DFT results

[r2SCAN+rVV10] bare RuAl(110), Co atom (in C2CoNO3; bonded to 2 C and N, and to 2 Al of the surface) of reacted Co(CO)3(NO) (split into C2CoNO3 (on Al and Ru) and CO (on Ru)), coverage 1.00 per nm² (remark: other products may be lower): Co-C bond length (min) = 1.76 Å, Co-C bond length (max) = 1.92 Å, length of the Co–N bond = 1.80 Å, min. Co-Al bond length (to surface) = 2.41 Å, maximum bond length r_max(Co–Al_surf) = 2.52 Å, vertical offset Δz from the highest non-H atom of the pre-adsorption surface = 1.8 Å